DFT results

Calculations on the (100) surface of SrLaSi3 (Cmcm) (9.0 Å film) with PBEsol yield an E$_{surf}$ of 1.1 J m⁻².
With PET-OMat-S (machine-learned potential), we obtain for the GaCrTaC(11$\bar{2}$0) surface (P$\bar{3}$m1, trigonal) (6.0 Å thin film) an E$_{surf}$ of 2.3 J m⁻².
With HSE06, we obtain for the (001) surface of NaP (P212121) (5.0 Å film) an E$_{surf}$ of 0.3 J m⁻².
With r2SCAN, we obtain for the (11-20) surface of Sc2PAs (P63/mmc) (5.6 Å film) an E$_{surf}$ of 1.5 J m⁻².
With HSE06, we obtain for the CuIrRu(001) surface (P4/nmm, tetragonal) (10.8 Å thin film) (remark: doubtful: it includes the strain energy of another functional's geometry) an E$_{surf}$ of 3.5 J m⁻².
With r²SCAN+rVV10, we obtain for the Ni$_{3}$Pd$_{3}$Ge$_{2}$Si(10$\bar{1}$0) surface (P$\bar{6}$2m, hexagonal) (5.4 Å thin film) (remark: doubtful: it includes the strain energy of another functional's geometry) an E$_{surf}$ of 1.9 J m⁻².
With AM05, we obtain for the PdKCsH$_{4}$(100) surface (I$\bar{4}$m2, tetragonal) (6.1 Å thin film) (remark: doubtful: it includes the strain energy of another functional's geometry) an E$_{surf}$ of 0.1 J m⁻².
With PET-OMat-S (machine-learned potential), we obtain for the Hg$_{2}$CdSe$_{2}$Te(100) surface (Cmc2$_{1}$, orthorhombic) (19.8 Å thin film) an E$_{surf}$ of 0.1 J m⁻².